DFT results

According to rev-vdW-DF2, TaCp(NH)(CO)2 adsorbed on N-terminated ε-TaN(10-11) (remark: some starts fell apart, so it may be short-lived) has a nearest-neighbour Ta_ads–N_surf distance of 2.19 Å, a minimum Ta-Ta bond length between adsorbate and surface of 2.91 Å, a nearest-neighbour C_ads–Ta_surf distance of 2.21 Å, a nearest-neighbour O_ads–Ta_surf distance of 2.03 Å, a nearest-neighbour N_ads–Ta_surf distance of 2.13 Å and a longest Ta–C bond in the adsorbed species of 2.41 Å.